Calculated properties

| Formula | Space group | Case | Functional | Remark | Result |
|---|---|---|---|---|---|
| P_Cl in free-standing monolayer BiOCl | - | - | HSE06 | the same atoms are lower as another defect; one charge is never the lowest in HSE06 (negative U); such values missed their lab check | charge-state transition level (-1/0) referenced to the VBM 2.26 eV; charge-state transition level (-1/0) under the CBM 1.51 eV; position of the 0/-1 defect transition level relative to E_vac -5.92 eV |
| beta-Ga2O3 | C2/m | Al on Ga's site next to Fe on Ga's site, charge 0, spin 5/2, on the Ga site with 6 O at a mean 2.00 Å and the Ga site with 6 O at a mean 2.00 Å, about C1 symmetry, nucleus: O with 2 Ga at 1.87 to 2.01 Å, 1 Al at 2.00 Å and 1 Fe at 2.13 Å, 2.13 Å from the atom with the most spin | HSE06 | - | ¹⁷O hyperfine coupling (Axx + Ayy + Azz)/3 -9.19 MHz; ¹⁷O anisotropic HFCC A_aniso (A∥ = A_iso + 2A_aniso) -2.65 MHz; ¹⁷O quadrupolar coupling constant CQ -2.68 MHz; EFG asymmetry (Vxx − Vyy)/Vzz 0.38; Voronoi spin population of the atom 0.072 electrons; PAW-sphere s spin population of the atom 0.006 electrons |
| 3R-MoS2 | R3m | Cr on Mo's site | DD-RSH-CAM | this method missed its lab check on levels | luminescence band width at room temperature for capture of a hole by the defect with charge -1 0.20 eV |
| gaseous SbCl3(thf) | - | name: trichloro(tetrahydrofuran)antimony | ωB97M-V//ωB97X-D3(BJ) | - | Sb 5p character of the excess-electron orbital in the fragmented anion 75 %; Cl 3p character of the excess-electron orbital in the fragmented anion 21 %; RMS radius of the excess-electron orbital in the fragmented anion 2.0 Å |
| hexagonal niobium nitride (NbN) | P6̄m2 | vacancy-mediated Ag diffusion, substitutional on the N site, paired with V_N | PBEsol on r2SCAN geometries | not checked against measurements; an upper bound; activation energies built on it missed their lab check | migration energy in the (001) plane 2.82 eV; upper limit on the migration energy for diffusion in all three dimensions 4.35 eV; E_saddle,max (solute hops) − E_min (solute–vacancy pair) 1.20 eV |
| amorphous fluorinated silicon oxide (SiOF) with 7 at.% fluorine (simulation cell Si₃₆F₈O₆₈) | - | reaction Si-O + H2S → Si-SH + H-O of one molecule with one Si-O bond, single site chosen for a low-energy product: bond length 1.63 Å, Si under attack with 4 O neighbors, departing O with 2 Si neighbors and a bond angle of 128° | r2SCAN+rVV10 | barely checked against measurements; the glass is a bond-switching model; probably about 0.2 eV too low, to judge by coupled cluster on molecules | ΔE‡ (relative to the separated gas molecule and glass) 2.80 eV; ETS − E(lowest state of the molecule beside the bond) 2.79 eV |
| OSiMe3- and OH-terminated amorphous SiO₂ (2.1 and 2.1 per nm², respectively) | - | surface Si atom (bonded to O and 2 C, and to C of the adsorbate; 1.8 Å below the adsorbate-free surface's top heavy atom) beside reacted CO (turned into C2H3O (with CH3 from the slab, on Si)), coverage 0.69 × 10¹⁴ cm⁻² | HSE06 ΔSCF on r2SCAN+rVV10 geometries | its lab check passed, but had no case like this; one small patch, and a learned potential made the glass; the surface is metastable, as it has a lower form; other products may be lower | binding energy Eb of the silicon 2p3/2 level with respect to the vacuum level of the surface without adsorbates (calibrated to one measured line) 105.89 eV; Si 2p3/2 binding energy shift relative to the substrate peak -2.54 eV |
| B on Ti's site in amorphous Ti47N33O20 | - | mean over sites | r2SCAN | not checked against measurements; a learned potential made the glass; only 2 sites gave a value; sites were chosen for an easy hop of the host's atom | activation barrier for a jump into an adjacent vacant Ti site 0.61 eV |
| unpassivated (110) face of rutile-structured TiO₂ | - | ordered monolayer of the carboxylic acid C8H8O2 (R-COOH → RCOO* + H*, R = benzyl, H* on a surface anion), packing density 2.61 molecules/nm², 1 per supercell | rev-vdW-DF2 | sensitive to the slab's thickness | mean number of adsorbate–substrate bonds 2 per molecule; avg. bond length, adsorbate O to substrate Ti 2.08 Å |
| InGaZnO₄ glass | - | one Ar atom, lowest-energy interstitial site of one cell, centre 1.24 Å from the nearest pristine host atom, shortest contact with the host Ar···O 2.67 Å, static configuration | r2SCAN+rVV10 | a learned potential made the glass; bonds of the glass change | highest harmonic normal-mode frequency of the gas species with the glass network fixed 240 1/cm; harmonic vibrational frequency of the guest's 2nd highest mode with the glass atoms frozen 210 1/cm; harmonic vibrational frequency of the guest's 3rd highest mode with the glass atoms frozen 130 1/cm |
| W(CO)₆ on the GaN(0001) surface with 3/4 ML NH₂ and 1/4 ML NH₃ on the top Ga atoms | - | not dissociated, surface concentration 0.95E14 cm-2 | HSE06-D3//r2SCAN+rVV10 | not checked against measurements; the slab has an unscreened polarization field | Ead (negative values indicate attraction to the surface) -0.51 eV |
| tetragonal rutile tin dioxide | - | Os_Sn, charge +1, spin 3/2, about D2h symmetry, nucleus: Sn with 6 O at 2.05 to 2.11 Å, 3.21 Å from the atom with the most spin, mean of 2 alike | DD-PBE0 on HSE06 geometries | the isotropic part lacks core polarization | ¹¹⁹Sn isotropic hyperfine parameter -209 MHz; ¹¹⁹Sn dipolar hyperfine coupling T (A∥ = a_iso + 2T) -6.43 MHz |